Within transition-state theory on optB88-vdW//r²SCAN+rVV10, WCl5 adsorbed on a full inhibitor layer of bis(dimethylamino)dimethylsilane (bound by SiMe2(NMe2)2 + H* → SiC4H12N* + C2H7N; 2.1 per nm²), less one molecule per cell, on amorphous SiO2 with 4.1 OH per nm² (1.45 nm² cell) (remark: not checked against measurements; a better pose may have been missed; one patch of a glass that a learned potential made; the reference layer relaxed to a lower form; the slab has a lower form; with estimated vibrations) is found to have a kB T² d ln k_des/dT for molecular desorption at 400 °C of 0.94 eV, a log10[k_des,mol (s⁻¹)] at 250 °C of 8.5, a log10[k_des,mol (s⁻¹)] at 400 °C of 10.6 and a log10[k_des,mol (s⁻¹)] at 550 °C of 11.9.